With transition-state theory on rev-vdW-DF2//r²SCAN+rVV10, we obtain for the etch step (*O)3Si(CH3) + HCl(g) → (*O)2SiCl(CH3) + *OH (HCl breaking the Si-O back bond) on α-cristobalite SiO2(101) with 4.9 single silanols per nm² (1.63 nm² cell) (remark: r2SCAN+rVV10 missed its lab check on barriers) a log10(r/s⁻¹) for barrier crossing per vacant site from the gas at 1 Torr and 25 °C of -20.9, a log10(r/s⁻¹) for barrier crossing per vacant site from the gas at 1 Torr and 250 °C of -11.0, a log10(r/s⁻¹) for barrier crossing per vacant site from the gas at 1 Torr and 600 °C of -5.7, a log₁₀[k(25 °C)/s⁻¹] for reaction from the adsorbed complex of -18.1, a log₁₀[k(250 °C)/s⁻¹] for reaction from the adsorbed complex of -5.3 and a log₁₀[k(600 °C)/s⁻¹] for reaction from the adsorbed complex of 1.5.
Calculations on the etch step (*Si)SiF3 + HCl(g) → *SiH + SiClF3(g) (HCl breaking the last Si-Si back bond; once the site has reacted with 2 HF) on Si(111), with one H on each top Si atom (1.15 nm² cell) with transition-state theory on ωB97M-V//r²SCAN+rVV10 (remark: r2SCAN+rVV10 missed its lab check on barriers; a higher saddle may lie on the way; other bonds change too) yield a log10(rate/s⁻¹) per free site, from the gas at 1 Torr and 25 °C of -26.1, a log10(rate/s⁻¹) per free site, from the gas at 1 Torr and 250 °C of -13.5, a log10(rate/s⁻¹) per free site, from the gas at 1 Torr and 600 °C of -6.7, a log10 of the rate coefficient in s⁻¹ for crossing the activation barrier from the adsorbed state, 25 °C of -19.9 and a log10 of the rate coefficient in s⁻¹ for crossing the activation barrier from the adsorbed state, 250 °C of -6.1.